HISS run on CdI2-type SiS2 in P-3m1, sheet, 2 layers finished: computed smallest direct gap = 3.378 eV, hole mass (harmonic mean over directions) = 0.311 m_e